First-principles data

crystal	symmetry	system	theory	remark	result
Ta2NbMoCo8	P3m1, No. 156	neutral interstitial B atom, 36 atoms per supercell, pure elements as reference	DFT (r2SCAN)	-	formation enthalpy 0.86 eV
HfPt2Se3Te3	Cm, No. 8	substitutional S on the Te site (site 3 of 3), 1/12 substitution	DFT (r2SCAN)	doubtful: the cells may differ in a second way, such as a distortion that only some of them made, so their differences needn't come from the stated change	theoretical maximum bandgap in the neighbourhood of the Fermi energy 0.278 eV; theoretical E_LUMO − E_HOMO 0.278 eV
CaMgAuIn	Cmc2_1, No. 36	(110)-oriented surface, 8.2 Å thin film	DFT (LDA)	-	work function Φ 3.80 eV
MgCd5SeTe5	Pm, No. 6	neutral Te-site vacancy (site 1 of 5), cell size N_atoms = 24	hybrid DFT (HSE06)	-	theoretical maximum bandgap in the neighbourhood of the Fermi energy 1.614 eV; theoretical E_LUMO − E_HOMO 1.614 eV
TiCoAl	P6_3/mmc, No. 194	substitutional Ga on the Al site (site 1 of 2), 1/12 substitution	hybrid DFT (HSE06)	doubtful: the average over energy may be far from the value at the Fermi level itself, and can even change the other way	average DOS within approximately ±0.4 eV of the Fermi level 0.194 states/eV per atom
Ca2SbAt	R-3m, No. 166	neutral At-site vacancy, 28 atoms per supercell, pure elements as reference	WC	doubtful: it includes the strain energy of another functional's geometry	formation enthalpy 3.37 eV
BaIrPtO6	P312, No. 149	neutral interstitial Ba, cell size N_atoms = 27	DFT (r2SCAN)	-	maximum change in position of a host atom 0.453 Å
HfV2O6	C2/m	-	DFT (r2SCAN)	-	average electron effective mass 1.70 m0
W2CrPdN	P4/mmm	-	DFT (PBEsol)	-	average volume per atom 12.7 Å³ per atom
Zr4GaSnC2	P-6m2, No. 187	(11-20)-oriented surface, 6.6 Å thin film	DFT (LDA)	doubtful: it includes the strain energy of another functional's geometry	surface energy 2.19 J m⁻²
Y3ZnAl2	P4/mmm, No. 123	-	DFT (LDA)	-	average DOS within approximately ±0.4 eV of the Fermi level 0.611 states/eV per atom
AgNiTe2	R-3m	neutral Ni interstitial, 28-atom cell, from the pure elements	DFT (r2SCAN)	-	formation enthalpy -0.04 eV